Calculated properties

Compound & Method & Remark & Result \\
\hline
SiHF(ads) → SiH(ads) + F(ads) on Si-terminated Mo3Si(110) & rev-vdW-DF2 & - & length of the breaking F-Si bond in the transition state 1.82 angstrom; ν_imag of the transition state (magnitude, slab frozen) 122 cm⁻¹; net adsorbate charge at the transition state from Bader analysis -0.47 e; zero-point energy contribution to the forward activation barrier -0.03 eV \\
the reaction SiF* + H* → HF* + Si* on Si-terminated MnP-type RhSi(011) (axes b < a < c) & rev-vdW-DF2 & - & length of the breaking F-Si bond in the transition state 2.00 angstrom; length of the forming F-H bond in the transition state 1.18 angstrom; ν_imag of the transition state (magnitude, slab frozen) 841 cm⁻¹; net adsorbate charge at the transition state from Bader analysis 0.31 e; zero-point energy contribution to the forward activation barrier -0.10 eV \\
SiF(ads) → F(ads) + Si(ads) on PtSi(011) (Si termination, cell axes b < a < c) & rev-vdW-DF2 & - & length of the breaking F-Si bond in the transition state 1.80 angstrom; ν_imag of the transition state (magnitude, slab frozen) 150 cm⁻¹; net adsorbate charge at the transition state from Bader analysis 0.05 e; zero-point energy contribution to the forward activation barrier -0.04 eV \\
SiCl2F(ads) → SiCl2(ads) + F(ads) on Si-terminated NbSi2(10-12) & rev-vdW-DF2 & the saddle has no imaginary mode on a rigid slab & length of the breaking F-Si bond in the transition state 2.05 angstrom; net adsorbate charge at the transition state from Bader analysis -0.79 e; zero-point energy contribution to the forward activation barrier -0.02 eV \\
SiCl3F(ads) → SiCl3(ads) + F(ads) on Si-terminated CoSi2(111) & rev-vdW-DF2 & - & length of the breaking F-Si bond in the transition state 1.73 angstrom; ν_imag of the transition state (magnitude, slab frozen) 145 cm⁻¹; net adsorbate charge at the transition state from Bader analysis -0.38 e; zero-point energy contribution to the forward activation barrier -0.04 eV \\
splitting of surface-bound SiCl2F into surface-bound SiCl2 and one fluorine adatom on the nickel/silicon-terminated (010) face of NiSi (b the shortest axis, c the longest) & rev-vdW-DF2 & - & length of the breaking F-Si bond in the transition state 2.91 angstrom; ν_imag of the transition state (magnitude, slab frozen) 14 cm⁻¹; net adsorbate charge at the transition state from Bader analysis -0.68 e; zero-point energy contribution to the forward activation barrier -0.03 eV \\
SiF* + * → F* + Si* on Mo(111), with * a surface site & rev-vdW-DF2 & - & length of the breaking F-Si bond in the transition state 2.14 angstrom; ν_imag of the transition state (magnitude, slab frozen) 167 cm⁻¹; net adsorbate charge at the transition state from Bader analysis -0.82 e; zero-point energy contribution to the forward activation barrier -0.02 eV \\